YNiSi in P4/nmm | PET-OMat-S (machine-learned potential) | elastic constant C44: 53.84 GPa | Poisson's ratio (Hill average): 0.276 | longitudinal speed of sound in a polycrystal: 5.502 km/s | transverse speed of sound in a polycrystal: 3.062 km/s | elastic Debye temperature: 389.6 K